Simulation summary

- Y3Cu4Sn4 (Immm), crystal structure from r²SCAN, cell edges a, b, c in order of increasing length: hybrid DFT (HSE06) ballistic conductance per area (across the (001) plane) 0.173 ×10¹⁵ S/m², ballistic conductance per area (across the (100) plane) 0.264 ×10¹⁵ S/m², ballistic conductance per area (across the (010) plane) 0.192 ×10¹⁵ S/m², ballistic conductance per area (across the (110) plane) 0.262 ×10¹⁵ S/m², ballistic conductance per area (across the (101) plane) 0.262 ×10¹⁵ S/m², ballistic conductance per area (across the (011) plane) 0.198 ×10¹⁵ S/m²